Relaxed structures from a DFT study of the reaction O-H* + BCl3 → O-BCl2* + HCl (first ligand exchange) on chlorinated α-Al2O3(0001), with 5.1 terminal Cl and 5.1 bridging OH per nm²

They can include metastable forms, forms that only their symmetry keeps from distorting, and reference structures, such as a clean host or a free molecule. Many lattices were held, and may come from another functional. Learned potentials proposed many of the starting structures, and made any amorphous part.

A slab (56 Al, 1 B, 17 Cl, 14 H and 84 O atoms), relaxed in r2SCAN+rVV10 with the first 49 atoms held:
172
Lattice="12.5758 0 0 -6.2879 10.891 0 0 0 27.5" pbc="T T F"
Cl 7.958 1.451 6
Cl 3.473 2.996 6
Cl -1.035 4.543 6
Cl 7.07 6.114 6
Cl 2.557 7.667 6
Cl -1.926 9.218 6
Cl 6.163 10.778 6
H 1.761 1.189 7.833
H 9.84 2.75 7.829
H 5.354 4.301 7.833
H 0.86 5.86 7.831
H -3.632 7.416 7.831
H 4.453 8.972 7.831
H -0.038 10.528 7.832
Al 7.937 1.525 8.087
Al 3.446 3.079 8.087
Al -1.046 4.635 8.087
Al 7.04 6.192 8.087
Al 2.547 7.748 8.087
Al -1.944 9.303 8.087
Al 6.141 10.86 8.087
O 1.212 1.088 8.631
O 9.296 2.645 8.631
O 4.805 4.2 8.631
O 0.312 5.756 8.629
O -4.177 7.312 8.631
O 3.905 8.868 8.629
O -0.585 10.424 8.63
O 10.987 0.624 8.8
O 3.785 1.535 8.829
O 6.496 2.179 8.801
O -0.706 3.09 8.828
O 2.005 3.735 8.8
O 7.377 4.646 8.828
O -2.487 5.291 8.801
O 2.886 6.202 8.827
O 5.598 6.847 8.8
O -1.605 7.758 8.828
O 1.106 8.403 8.801
O 6.479 9.314 8.828
O -3.385 9.959 8.801
O 1.988 10.87 8.827
Al 5.338 1.126 9.641
Al 0.847 2.682 9.64
Al 8.931 4.238 9.641
Al 4.44 5.794 9.639
Al -0.051 7.349 9.64
Al -4.543 8.906 9.64
Al 3.542 10.462 9.64
Al 2.733 0.521 9.982
Al 10.818 2.079 9.984
Al 6.327 3.632 9.983
Al 1.836 5.188 9.984
Al -2.655 6.743 9.987
Al 5.429 8.299 9.983
Al 0.937 9.855 9.983
O 4.307 0.079 10.876
O 6.745 0.544 10.905
O 9.608 0.965 10.919
O -0.187 1.64 10.876
O 2.251 2.104 10.905
O 5.119 2.52 10.917
O 7.903 3.194 10.876
O 10.341 3.664 10.918
O 0.625 4.077 10.925
O 3.412 4.746 10.874
O 5.849 5.213 10.909
O 8.714 5.632 10.928
O -1.084 6.304 10.886
O 1.352 6.769 10.91
O 4.221 7.188 10.917
O 7.005 7.856 10.88
O -3.137 8.324 10.912
O -0.274 8.741 10.925
O 2.511 9.414 10.875
O 4.947 9.883 10.906
O -4.763 10.299 10.918
Al 12.561 0.006 11.727
Al 8.069 1.562 11.728
Al 3.58 3.113 11.729
Al 7.172 6.223 11.74
Al 2.68 7.781 11.73
Al -1.812 9.34 11.736
Al -0.91 4.675 11.751
Al 5.408 1.027 12.235
Al 0.91 2.592 12.236
Al 9.005 4.146 12.245
Al 4.512 5.695 12.236
Al 0.011 7.257 12.247
Al -4.477 8.806 12.238
Al 3.608 10.366 12.237
O 3.867 1.629 13.039
O 2.973 6.293 13.039
O 6.558 9.406 13.042
O 8.356 0.064 13.052
O 11.221 0.493 13.059
O 1.08 0.96 13.082
O 6.732 2.04 13.051
O 9.175 2.512 13.094
O -0.625 3.191 13.068
O 2.241 3.602 13.059
O 4.684 4.064 13.096
O 7.468 4.742 13.059
O -2.252 5.165 13.099
O 0.183 5.623 13.107
O 5.837 6.709 13.061
O 8.273 7.179 13.116
O -1.534 7.844 13.07
O 1.341 8.269 13.066
O 3.783 8.732 13.089
O -3.152 9.82 13.06
O -0.716 10.288 13.095
Al 2.656 0.52 13.972
Al 10.742 2.077 14.004
Al 6.259 3.618 13.998
Al 1.766 5.177 13.985
Al -2.74 6.746 14.022
Al 5.355 8.292 13.986
Al 0.857 9.846 14.009
Al 8.136 1.458 14.315
Al 3.654 3.02 14.323
Al 7.242 6.129 14.341
Al 2.759 7.689 14.319
Al -1.761 9.248 14.332
Al 6.33 10.806 14.312
Al -0.839 4.593 14.362
O 9.684 1.055 15.143
O 5.198 2.602 15.15
O 1.603 6.62 15.141
O 4.307 7.272 15.143
O -0.214 8.837 15.141
O -4.687 10.406 15.115
O 6.979 0.415 15.175
O 2.494 1.967 15.154
O -1.998 3.536 15.205
O 0.718 4.159 15.166
O 6.084 5.077 15.179
O 8.798 5.721 15.196
O -2.921 8.207 15.213
O 5.182 9.749 15.163
O -0.323 1.502 15.337
O 7.75 3.056 15.28
O 3.285 4.609 15.337
O 6.863 7.724 15.335
O -2.123 10.844 15.326
O -1.156 6.189 15.441
O 2.386 9.263 15.358
Al 5.531 1.055 15.888
Al 1.052 2.6 15.875
Al 9.107 4.146 15.896
Al 4.638 5.728 15.885
Al 0.216 7.331 15.895
Al -4.387 8.876 15.881
Al 3.736 10.398 15.882
H 11.725 1.372 16.148
H 7.25 2.942 16.111
H 2.731 4.502 16.131
H 6.306 7.641 16.131
H -2.68 10.766 16.121
H -1.729 6.105 16.23
H 1.913 9.066 16.202
Cl 0.873 7.811 17.855
Cl -4.699 9.114 17.937
Cl 5.442 1.049 17.974
Cl 1.102 2.558 17.963
Cl 8.809 3.85 17.952
Cl 4.604 5.796 17.972
Cl 3.784 10.528 17.965
Cl -2.346 6.907 18.374
Cl -0.543 4.927 19.757
B -1.335 6.458 19.75
Cl -1.225 7.565 21.072

A slab (56 Al, 1 B, 17 Cl, 14 H and 84 O atoms), relaxed in r2SCAN+rVV10 with the first 49 atoms held:
172
Lattice="12.5758 0 0 -6.2879 10.891 0 0 0 27.5" pbc="T T F"
Cl 7.958 1.451 6
Cl 3.473 2.996 6
Cl -1.035 4.543 6
Cl 7.07 6.114 6
Cl 2.557 7.667 6
Cl -1.926 9.218 6
Cl 6.163 10.778 6.001
H 1.761 1.189 7.833
H 9.84 2.75 7.829
H 5.354 4.301 7.833
H 0.86 5.86 7.831
H -3.632 7.416 7.831
H 4.453 8.972 7.831
H -0.038 10.528 7.832
Al 7.937 1.525 8.087
Al 3.446 3.079 8.087
Al -1.046 4.635 8.087
Al 7.04 6.192 8.087
Al 2.547 7.748 8.087
Al -1.944 9.303 8.087
Al 6.141 10.86 8.087
O 1.212 1.088 8.631
O 9.296 2.645 8.631
O 4.805 4.2 8.631
O 0.312 5.756 8.629
O -4.177 7.312 8.631
O 3.905 8.868 8.629
O -0.585 10.424 8.63
O 10.987 0.624 8.8
O 3.785 1.535 8.829
O 6.496 2.179 8.801
O -0.706 3.09 8.828
O 2.005 3.735 8.8
O 7.378 4.646 8.828
O -2.487 5.291 8.801
O 2.886 6.202 8.827
O 5.598 6.847 8.8
O -1.605 7.758 8.828
O 1.106 8.403 8.801
O 6.479 9.314 8.828
O -3.385 9.958 8.801
O 1.988 10.87 8.827
Al 5.338 1.126 9.641
Al 0.847 2.682 9.64
Al 8.931 4.238 9.641
Al 4.44 5.794 9.639
Al -0.051 7.35 9.64
Al -4.543 8.906 9.64
Al 3.542 10.462 9.64
Al 2.734 0.52 9.984
Al 10.818 2.077 9.983
Al 6.327 3.632 9.984
Al 1.836 5.188 9.984
Al -2.656 6.744 9.983
Al 5.429 8.299 9.984
Al 0.937 9.856 9.984
O 4.308 0.079 10.878
O 6.745 0.547 10.91
O 9.609 0.964 10.921
O -0.183 1.635 10.877
O 2.253 2.102 10.909
O 5.118 2.52 10.922
O 7.901 3.191 10.878
O 10.337 3.658 10.909
O 0.627 4.076 10.921
O 3.41 4.747 10.877
O 5.846 5.214 10.909
O 8.711 5.632 10.922
O -1.082 6.303 10.877
O 1.355 6.77 10.909
O 4.22 7.188 10.921
O 7.003 7.859 10.877
O -3.137 8.326 10.909
O -0.271 8.744 10.921
O 2.511 9.415 10.878
O 4.948 9.882 10.909
O -4.763 10.299 10.921
Al 12.561 0.004 11.734
Al 8.07 1.56 11.735
Al 3.579 3.115 11.735
Al -0.912 4.671 11.734
Al 7.172 6.227 11.734
Al 2.68 7.783 11.734
Al -1.811 9.339 11.734
Al 5.406 1.031 12.24
Al 0.915 2.586 12.239
Al 8.999 4.142 12.24
Al 4.507 5.698 12.239
Al 0.016 7.254 12.239
Al -4.475 8.81 12.239
Al 3.609 10.366 12.239
O 8.357 0.07 13.054
O 11.223 0.488 13.063
O 1.085 0.955 13.098
O 3.867 1.626 13.053
O 6.732 2.044 13.066
O 9.169 2.511 13.098
O -0.625 3.182 13.052
O 2.24 3.6 13.064
O 4.678 4.067 13.098
O 7.459 4.738 13.052
O -2.251 5.156 13.064
O 0.187 5.622 13.098
O 2.968 6.294 13.052
O 5.833 6.712 13.064
O 8.27 7.178 13.097
O -1.523 7.85 13.052
O 1.342 8.267 13.065
O 3.779 8.734 13.098
O 6.561 9.405 13.052
O -3.149 9.823 13.064
O -0.711 10.29 13.099
Al 2.658 0.513 13.996
Al 10.743 2.069 13.995
Al 6.251 3.626 13.995
Al 1.76 5.181 13.996
Al -2.732 6.737 13.995
Al 5.353 8.293 13.995
Al 0.863 9.848 13.997
Al 8.138 1.466 14.331
Al 3.646 3.022 14.33
Al -0.845 4.577 14.329
Al 7.239 6.133 14.329
Al 2.748 7.688 14.33
Al -1.743 9.244 14.329
Al -6.235 10.8 14.329
O 9.69 1.052 15.149
O 5.199 2.61 15.149
O 0.707 4.164 15.149
O 8.791 5.721 15.147
O -0.191 8.832 15.15
O -4.683 10.388 15.149
O 6.981 0.413 15.179
O 2.49 1.969 15.177
O -2.001 3.524 15.175
O 6.083 5.08 15.176
O 1.591 6.636 15.176
O 4.3 7.276 15.15
O -2.901 8.192 15.174
O 5.184 9.748 15.175
O -0.316 1.501 15.342
O 7.771 3.058 15.348
O 3.278 4.613 15.343
O -1.214 6.168 15.344
O 6.871 7.725 15.344
O 2.379 9.281 15.344
O -2.114 10.835 15.342
Al 5.533 1.062 15.882
Al 1.043 2.618 15.888
Al 9.132 4.177 15.887
Al 4.638 5.73 15.888
Al 0.146 7.285 15.887
Al -4.345 8.842 15.888
Al 3.74 10.398 15.889
H 11.717 1.394 16.145
H 7.222 2.956 16.147
H 2.734 4.507 16.146
H -1.756 6.06 16.147
H 6.325 7.62 16.145
H 1.837 9.174 16.147
H -2.656 10.729 16.145
Cl 5.481 1.132 17.97
Cl 1.009 2.682 17.974
Cl 9.126 4.269 17.973
Cl 4.608 5.793 17.974
Cl 0.116 7.349 17.973
Cl -4.36 8.914 17.973
Cl 3.714 10.468 17.973
Cl 8.287 1.756 20.617
Cl 1.061 9.783 20.641
B 7.074 0.571 21.002
Cl 5.586 1.064 21.755

A slab (56 Al, 1 B, 16 Cl, 13 H and 84 O atoms), relaxed in r2SCAN+rVV10 with the first 49 atoms held:
170
Lattice="12.5758 0 0 -6.2879 10.891 0 0 0 27.5" pbc="T T F"
Cl 7.958 1.451 6
Cl 3.473 2.996 6
Cl -1.035 4.543 6
Cl 7.07 6.114 6
Cl 2.557 7.667 6
Cl -1.926 9.218 6
Cl 6.163 10.778 6
H 1.761 1.189 7.833
H 9.84 2.75 7.829
H 5.354 4.301 7.833
H 0.86 5.86 7.831
H -3.632 7.416 7.831
H 4.453 8.972 7.831
H -0.038 10.528 7.832
Al 7.937 1.525 8.087
Al 3.446 3.079 8.087
Al -1.046 4.635 8.087
Al 7.04 6.192 8.087
Al 2.547 7.748 8.087
Al -1.944 9.303 8.087
Al 6.141 10.86 8.087
O 1.212 1.088 8.631
O 9.296 2.645 8.631
O 4.805 4.2 8.631
O 0.312 5.756 8.629
O -4.177 7.312 8.631
O 3.905 8.868 8.629
O -0.585 10.424 8.63
O 10.987 0.624 8.8
O 3.785 1.535 8.829
O 6.496 2.179 8.801
O -0.706 3.09 8.828
O 2.005 3.735 8.8
O 7.377 4.646 8.828
O -2.487 5.291 8.801
O 2.886 6.202 8.827
O 5.598 6.847 8.8
O -1.605 7.758 8.828
O 1.106 8.403 8.801
O 6.479 9.314 8.828
O -3.385 9.959 8.801
O 1.988 10.87 8.827
Al 5.338 1.126 9.641
Al 0.847 2.682 9.64
Al 8.931 4.238 9.641
Al 4.44 5.794 9.639
Al -0.051 7.349 9.64
Al -4.543 8.906 9.64
Al 3.542 10.462 9.64
Al 2.736 0.519 9.987
Al 10.817 2.075 9.986
Al 6.327 3.634 9.988
Al 1.833 5.187 9.977
Al -2.659 6.743 9.978
Al 5.427 8.302 9.98
Al 0.938 9.858 9.988
O 4.321 0.078 10.892
O 6.75 0.558 10.938
O 9.598 0.96 10.94
O -0.186 1.635 10.874
O 2.256 2.102 10.908
O 5.131 2.516 10.937
O 7.888 3.188 10.899
O 10.328 3.654 10.908
O 0.622 4.071 10.917
O 3.409 4.745 10.869
O 5.846 5.216 10.903
O 8.709 5.631 10.916
O -1.086 6.302 10.873
O 1.351 6.762 10.89
O 4.219 7.182 10.905
O 7.004 7.863 10.866
O -3.135 8.327 10.902
O -0.275 8.753 10.918
O 2.499 9.426 10.889
O 4.942 9.889 10.896
O -4.758 10.305 10.915
Al 12.554 0.002 11.726
Al 3.582 3.118 11.722
Al -0.919 4.663 11.734
Al 7.172 6.235 11.724
Al 2.687 7.769 11.733
Al -1.813 9.327 11.73
Al 8.073 1.565 11.766
Al 0.905 2.594 12.237
Al 8.995 4.154 12.247
Al 4.505 5.708 12.231
Al 0.006 7.23 12.216
Al -4.465 8.822 12.231
Al 5.414 1.023 12.271
Al 3.592 10.37 12.252
O 7.448 4.749 13.046
O 5.838 6.723 13.044
O -1.509 7.874 13.042
O 1.334 8.213 13.009
O 3.792 8.715 13.027
O 6.571 9.422 13.018
O -3.123 9.844 13.049
O 8.299 0.1 13.13
O 11.204 0.499 13.064
O 1.08 0.965 13.09
O 3.869 1.638 13.063
O 9.155 2.517 13.111
O -0.634 3.178 13.054
O 2.236 3.612 13.051
O 4.676 4.08 13.086
O -2.252 5.165 13.053
O 0.187 5.614 13.076
O 2.978 6.301 13.051
O 8.279 7.197 13.08
O 6.71 2.025 13.197
O -0.64 10.326 13.191
Al 5.351 8.304 13.944
Al 2.648 0.525 13.98
Al 10.734 2.065 14.03
Al 6.235 3.68 14.017
Al 1.757 5.216 13.989
Al -2.716 6.761 14
Al 0.956 9.677 13.984
Al 3.597 3.072 14.297
Al -0.84 4.59 14.324
Al 7.237 6.167 14.313
Al -1.718 9.269 14.335
Al -6.238 10.804 14.316
Al 8.127 1.541 14.386
Al 2.762 7.743 14.367
O 0.71 4.164 15.134
O 8.783 5.763 15.11
O 4.318 7.299 15.143
O 5.178 9.732 15.095
O -4.683 10.394 15.132
O 9.635 1.049 15.184
O 2.485 1.985 15.174
O 5.141 2.715 15.17
O -2.001 3.534 15.169
O 6.074 5.127 15.172
O 1.596 6.653 15.162
O -2.896 8.227 15.161
O -0.194 8.862 15.182
O 2.349 9.329 15.17
O 3.256 4.649 15.331
O -1.202 6.201 15.295
O 6.873 7.748 15.322
O -2.138 10.848 15.346
O -0.335 1.477 15.357
O 7.799 3.162 15.356
Al 3.681 10.296 15.793
O 6.921 0.73 15.889
Al 1.018 2.619 15.89
Al 9.183 4.27 15.897
Al 4.621 5.756 15.885
Al 0.189 7.319 15.926
Al -4.35 8.846 15.877
Al 5.17 1.27 16.065
H 2.691 4.55 16.12
H -1.664 6.052 16.15
H 6.281 7.672 16.093
H -2.721 10.673 16.113
H 11.749 1.253 16.178
H 7.304 2.991 16.179
B 7.347 0.54 17.217
Cl 4.241 10.556 17.828
Cl 9.513 4.751 17.912
Cl 4.496 1.32 18.038
Cl 0.989 2.712 17.972
Cl 4.582 5.8 17.972
Cl -0.02 6.872 17.967
Cl -4.352 8.929 17.961
Cl 0.903 9.922 18.025
Cl 7.907 1.933 18.122

A slab (56 Al, 1 B, 16 Cl, 13 H and 84 O atoms), relaxed in r2SCAN+rVV10 with the first 49 atoms held:
170
Lattice="12.5758 0 0 -6.2879 10.891 0 0 0 27.5" pbc="T T F"
Cl 7.958 1.451 6
Cl 3.473 2.996 6
Cl -1.035 4.543 6
Cl 7.07 6.114 6
Cl 2.557 7.667 6
Cl -1.926 9.218 6
Cl 6.163 10.778 6.001
H 1.761 1.189 7.833
H 9.84 2.75 7.829
H 5.354 4.301 7.833
H 0.86 5.86 7.831
H -3.632 7.416 7.831
H 4.453 8.972 7.831
H -0.038 10.528 7.832
Al 7.937 1.525 8.087
Al 3.446 3.079 8.087
Al -1.046 4.635 8.087
Al 7.04 6.192 8.087
Al 2.547 7.748 8.087
Al -1.944 9.303 8.087
Al 6.141 10.86 8.087
O 1.212 1.088 8.631
O 9.296 2.645 8.631
O 4.805 4.2 8.631
O 0.312 5.756 8.629
O -4.177 7.312 8.631
O 3.905 8.868 8.629
O -0.585 10.424 8.63
O 10.987 0.624 8.8
O 3.785 1.535 8.829
O 6.496 2.179 8.801
O -0.706 3.09 8.828
O 2.005 3.735 8.8
O 7.378 4.646 8.828
O -2.487 5.291 8.801
O 2.886 6.202 8.827
O 5.598 6.847 8.8
O -1.605 7.758 8.828
O 1.106 8.403 8.801
O 6.479 9.314 8.828
O -3.385 9.958 8.801
O 1.988 10.87 8.827
Al 5.338 1.126 9.641
Al 0.847 2.682 9.64
Al 8.931 4.238 9.641
Al 4.44 5.794 9.639
Al -0.051 7.35 9.64
Al -4.543 8.906 9.64
Al 3.542 10.462 9.64
Al 2.733 0.521 9.979
Al 10.818 2.081 9.987
Al 6.327 3.63 9.98
Al 1.835 5.187 9.988
Al -2.651 6.74 9.989
Al 5.426 8.301 9.979
Al 0.938 9.854 9.984
O 4.31 0.075 10.869
O 6.746 0.542 10.902
O 9.609 0.966 10.918
O -0.189 1.645 10.88
O 2.249 2.103 10.902
O 5.122 2.519 10.91
O 7.906 3.194 10.872
O 10.346 3.669 10.932
O 0.624 4.08 10.939
O 3.412 4.744 10.872
O 5.846 5.212 10.903
O 8.718 5.632 10.93
O -1.08 6.298 10.899
O 1.352 6.764 10.919
O 4.22 7.187 10.914
O 7.001 7.859 10.87
O -3.136 8.323 10.907
O -0.272 8.736 10.926
O 2.511 9.413 10.875
O 4.946 9.886 10.905
O -4.765 10.301 10.915
Al 12.558 0.012 11.729
Al 8.071 1.563 11.725
Al 3.582 3.108 11.722
Al 7.165 6.226 11.726
Al 2.682 7.781 11.733
Al -1.811 9.339 11.728
Al -0.907 4.672 11.785
Al 5.414 1.019 12.23
Al 0.911 2.595 12.245
Al 9.006 4.147 12.249
Al 4.508 5.69 12.233
Al -4.486 8.82 12.222
Al 3.611 10.368 12.239
Al 0.017 7.248 12.259
O 8.358 0.061 13.049
O 3.874 1.621 13.019
O 6.735 2.033 13.04
O 7.461 4.743 13.046
O 2.976 6.289 13.043
O 6.555 9.411 13.034
O -3.148 9.815 13.044
O 11.222 0.5 13.063
O 1.082 0.957 13.078
O 9.177 2.514 13.092
O -0.619 3.199 13.097
O 2.248 3.601 13.055
O 4.689 4.058 13.086
O -2.243 5.179 13.13
O 5.828 6.707 13.054
O 8.241 7.188 13.079
O -1.536 7.827 13.071
O 1.347 8.264 13.071
O 3.786 8.731 13.086
O -0.712 10.277 13.091
O 0.181 5.627 13.169
Al 2.665 0.509 13.955
Al 10.739 2.083 14.016
Al 6.261 3.611 13.989
Al 1.787 5.163 14.011
Al -2.805 6.765 13.962
Al 5.359 8.296 13.982
Al 0.863 9.841 14.009
Al 8.134 1.452 14.31
Al 3.665 3.009 14.306
Al 7.215 6.13 14.324
Al 2.773 7.688 14.321
Al -1.754 9.236 14.327
Al -6.236 10.808 14.315
Al -0.807 4.584 14.441
O 9.682 1.057 15.139
O 2.516 1.943 15.117
O 5.204 2.591 15.136
O 8.786 5.74 15.147
O 4.319 7.27 15.143
O -0.211 8.816 15.13
O -4.674 10.39 15.106
O 6.979 0.406 15.169
O 7.743 3.052 15.25
O -2.02 3.545 15.223
O 0.76 4.106 15.199
O 6.081 5.07 15.173
O 1.633 6.614 15.16
O -2.925 8.189 15.168
O 5.187 9.749 15.155
O 3.299 4.595 15.327
O 6.863 7.725 15.319
O -2.112 10.827 15.322
O -0.313 1.495 15.365
O 2.402 9.265 15.363
O -1.018 6.082 15.849
Al 5.533 1.049 15.886
Al 1.104 2.541 15.913
Al 9.067 4.178 15.87
Al 4.641 5.724 15.889
Al 0.286 7.369 15.939
Al -4.375 8.858 15.88
Al 3.747 10.405 15.878
H 7.252 2.955 16.091
H 2.756 4.475 16.127
H 6.302 7.65 16.114
H -2.688 10.77 16.106
H 11.752 1.326 16.18
H 1.95 9.054 16.224
B -1.348 5.88 17.198
Cl 1.015 7.953 17.849
Cl 8.525 3.989 17.898
Cl -4.739 9.104 17.93
Cl 5.442 1.058 17.97
Cl 1.429 2.215 17.96
Cl 4.572 5.772 17.973
Cl 3.888 10.599 17.953
Cl -0.713 4.525 18.067
Cl -2.287 7.058 18.051
